Simulation summary

Within B3LYP, ZrVS₄ [Pc, no. 7] (without spin polarization) (remark: doubtful: it includes the strain energy of another functional's geometry) is found to have an energy relative to the ferromagnetically initialized configuration of 884.2 meV per V atom.
InCrCN [P4/mmm] (on the lattice of InTiCN) was studied in AM05, where its average DOS within approximately ±0.2 eV of the Fermi level equals 0.562 states/eV per atom, its ⟨v_F⟩ equals 3.437 10⁵ m/s, its near-E_F spin polarization equals 69.05 % and its maximum site-projected spin moment equals 2.778 Bohr magnetons.